DFT results

compound & space group & system & functional & result \\
\hline
BaCa$_{2}$Sb$_{2}$(10-10) surface & P-3m1 & a half layer of Ba termination above CaSb, from the bulk band edges & HSE06 & electron affinity (EA) 1.55 eV \\
SrAlF5 & P21/c & Y on Sr's site, site 4e at 0.26 0.72 0.54 & r2SCAN with HSE06 band edges & zero-phonon line for hole capture in charge state 0 8.78 eV; lattice reorganization energy λ (h⁺ capture, initial q = 0) 1.90 eV; mean phonon energy ħω for hole capture at q = 0 45 meV; Huang–Rhys factor S (lower bound, hole capture, q = 0) 42.2; classical hole capture barrier from the configuration coordinate diagram (initial charge 0) 6.20 eV; luminescence band maximum for radiative capture of a hole by the defect with charge 0 6.88 eV \\